Computed values

| Compound | Space group | Theory | Result |
|---|---|---|---|
| BiNbO4 | P213 | r²SCAN | K_0 34 GPa |
| tetragonal CsClO4 | I41/amd | r²SCAN | shear modulus G 8 GPa; E 20 GPa |